Simulation summary

| crystal | case | functional | remark | Ta 4f7/2 core-level binding energy relative to EF (calibrated against one experimental peak) [eV] |
|---|---|---|---|---|
| bare cubic TaN(100), distorted | surface Ta atom (bonded to 5 N, and to Cl of the adsorbate; 0.6 Å below the adsorbate-free surface's top heavy atom; one of 3 alike) beside intact adsorbed SiHCl3, coverage 0.65 per nm² | r2SCAN ΔSCF on r2SCAN+rVV10 geometries | its lab check passed, but had no case like this; the thin slab distorts; the surface is metastable, as it has a lower form; partly dissociated, with a bond stretched by over 18%; the slab is probably too thin, so it may be 0.4 eV off; its calibration, in a metal, may not carry over; at best metastable, as a reacted form is lower | 24.00 |